## MgSc$_{4}$Zr [P4/mmm], point defect Nb$_\text{Sc}$ (next to 8 Sc and 4 Zr), substitution level 1/16
r2SCAN meta-GGA results
lattice constant a: 3.237 Å
lattice constant c: 13.55 Å
mean distance from the doped site to its 12 nearest neighbours: 3.171 Å
change in volume per atom: -1.742 %

## GaAl$_{4}$AsSb$_{4}$ [R3m]
PET-OMat-S (machine-learned potential) results
remark: without LO-TO splitting
highest zone-center phonon frequency: 348 cm⁻¹

## TaNb2VN4 [P-6m2], (11-20) surface, 4.3 Å film
DFT (PBEsol) results
density of states within about 0.2 eV of the Fermi level: 0.777 states/eV per atom

## Sr2MgRhO6 [I4/m], neutral O vacancy (6-fold site), 30-atom cell, from the pure elements
r2SCAN meta-GGA results
remark: not the ground state; doubtful
formation energy: 1.8 eV